DFT results

## CsAsH (C2/m), (010) surface, 5.6 Å thick film
MS0 results
computed smallest direct gap: 1.033 eV

## strontium aluminate (Ama2), nitrogen substitutional on oxygen (site 1 of 3), 3.12% N-doped
r²SCAN results
net spin moment of the cell: 1 μB
largest spin moment on one atom: 0.611 μB